r²SCAN run on YScRu [P-62m] finished: σ_abs/V for a small spherical nanoparticle in water at λ = 400–700 nm = 11 μm²/μm³, σ_abs/V for a small spherical nanoparticle in water at λ = 700–1350 nm = 4.3 μm²/μm³
r2SCAN+rVV10 run on orthorhombic P3N3Cl3F3 [Cmc2_1, No. 36] finished: CBM effective mass = 1.00 mₑ
r²SCAN run on monoclinic Ac2(CN2)S2 [C2/m, No. 12] finished: ratio of bulk to shear moduli (K/G) = 2.55, longitudinal sound velocity = 4.24 km/s, shear sound velocity = 2.15 km/s, average acoustic velocity = 2.41 km/s, Θ_D = 255 K, minimum lattice thermal conductivity κ_min = 0.60 W/mK
HSE06 run on triclinic Na2ZnU2(C2O4)6·4H2O [P-1, No. 2] finished: theoretical electronic band gap = 3.33 eV